Crystal & Space group & System & Method & Remark & Result \\
\hline
HfMo$_{2}$N$_{2}$ & No. 71 & - & HSE06 & - & heat of formation -0.63 eV/atom \\
Ba4YSbS8 & Cmmm & - & r²SCAN & doubtful & hole eff. mass (directional harmonic avg.) 1.031 m_e \\
MnFe$_{2}$Ni & No. 123 & - & OFR2 & doubtful & calculated band gap 0.00 eV \\
Cd$_{6}$LaSc & No. 123 & - & r²SCAN & - & volume per atom 23.1 Å3/atom \\
KRuS$_{3}$ & No. 166 & - & PBEsol & - & heat of formation -0.62 eV/atom \\
ZrNi$_{7}$ & No. 187 & - & PET-OMat-S (machine-learned potential) & - & elastic modulus C$_{44}$ 54.92 GPa; Poisson's ratio ν$_{H}$ in the Hill approximation 0.347; aggregate compressional wave velocity V$_{P}$ 5.504 km s⁻¹; speed of sound (shear waves, polycrystal) 2.666 km s⁻¹; Debye temperature (elastic) 390.4 K \\
Hg3Zn3Se4Te2 & P3m1 & +3% biaxial strain in the (0001) plane & r²SCAN & - & lattice constant a 4.410 Å; unit-cell edge length c 20.69 Å; ρ 6.526 g/cc; average nearest-neighbor distance 2.592 Å; shortest bond length from Te to its first coordination sphere 2.646 Å; longest Te bond length in the first coordination shell 2.799 Å \\
monoclinic barium bismuthate & No. 12 & +1.8% shear deformation between [010] and [100] & PBEsol & - & strain-induced change in total energy 0.595 meV/atom; shear stress component 0.645 GPa \\
magnesium chloride & - & isolated sheet, +1% in-plane biaxial strain & WC & without LO-TO splitting & maximum zone-center phonon frequency (no LO-TO splitting) 399 1/cm \\
Cu$_{2}$ZnI$_{4}$ & No. 42 & - & PBEsol & doubtful: it relaxed to a cell whose proportions differ from the given one's by over 8% & electron band mass 0.21 m_e \\
BaSrFe$_{2}$O$_{6}$ & No. 123 & +6.75% shear deformation between [001] and [100] & HSE12s & - & calculated band gap 0.00 eV \\
Tm$_{3}$PbSi & No. 221 & - & MVS & - & calculated band gap 0.00 eV \\